We ran AMSET without the carriers' screening of phonons (r2SCAN's bands fitted to HSE06's, with spin-orbit coupling) on triclinic LiMoO2 [P-1, triclinic] (temperature: 900, bands: hse06, carriers: electrons, doping: 19) and found that its Seebeck coefficient calculated with AMSET at 900 K and an electron concentration of 10¹⁹ cm⁻³ is -588 μV/K, its AMSET-calculated power factor (PF) at 900 K, maximised over electron concentration is 12.8 μW/(cm K²), its maximum n-type power factor along the best axis at 900 K (AMSET) is 29.7 μW/(cm K²), its thermoelectric power factor (PF) anisotropy ratio, best/worst axis, with electron doping optimised for the best axis (AMSET, T = 900 K) is 99.1 and its peak dimensionless figure of merit for electron carriers at 900 K with an assumed phonon thermal conductivity κph is 0.86.
When tetragonal XeF2 [I4/mmm, tetragonal] is calculated with the Bethe-Salpeter equation (on r2SCAN's bands), the lowest singlet exciton binding energy from the Bethe–Salpeter equation is 2.616 eV, the E(S1) − E(T1) is 744.4 meV, the oscillator strength of the first bright exciton along its strongest polarization direction is 0.9 per nm³, the total oscillator strength density of the lowest-lying bright exciton is 0.57 per nm³, the offset above S1 of the lowest singlet exciton that is not optically dark is 1596 meV and the energy of the first bright exciton relative to the lowest singlet exciton is 1596 meV.
We ran r²SCAN on tetragonal Cu2AlBTe4 [I-4, tetragonal] and found that its formation energy is -0.14 eV per atom.
When the (001) surface of orthorhombic NaZnSb [Pbca, orthorhombic] is calculated with r²SCAN (remark: may be polar), the surface energy γ is 0.63 J/m^2.
We ran r2SCAN+rVV10 on hexagonal Ti5BeSb3 [P6_3/mcm, hexagonal] (ISPIN = 1) and found that its rigidity modulus is 89.6 GPa and its elastic modulus is 218 GPa.
We ran r²SCAN on the (101) surface of MgZnS2 [I-42d] and found that its surface energy γ is 0.80 J/m^2.
When the (01-12) surface of rhombohedral Tl3TeO6 [R3, rhombohedral] is calculated with r²SCAN (remark: perhaps lowered by a distortion), the surface energy γ is 0.30 J/m^2.
When tetragonal Sc6RuN4 [I4/mmm, tetragonal] is calculated with r²SCAN, the cell volume per atom is 13.4 Å^3/atom.